Computed values

Formula; Symmetry; Theory; Remark; Result; lab value
Na₂TlAs; P2₁/m; r²SCAN; -; hole conductivity effective mass (directional harmonic mean) 0.901 m₀; -
Cd₂MgZn₃O₆; Cm; PBEsol; -; "hole conductivity effective mass (directional harmonic mean) 0.372 m₀; mixing enthalpy with respect to P21 CdZn₂O₃ and P21 CdMg₂O₃ -1.498 meV per atom"; -
lonsdaleite (carbon); -; PBEsol; -; hole conductivity effective mass (directional harmonic mean) 0.454 m₀; C (diamond, Fd-3m): hole mass 0.75 m_e (298 K)
Nb₂VGa₃F₁₈; P-1; WC; doubtful; hole conductivity effective mass (directional harmonic mean) 1.034 m₀; -